Computed values

compound & system & method & remark & length of the new O-Zn bond in the product [Å] \\
\hline
F-terminated wurtzite ZnO(10-10) with 11.9 F/nm² & ligand transfer F* + Si(CH3)3(OCH3) → OCH3* + SiF(CH3)3, which hands OCH3 to a top Zn atom (originally bonded to 4 F and 1 O), 1.34 nm² cell & r²SCAN+rVV10 & the surface is metastable, as it has a lower form & 1.93 \\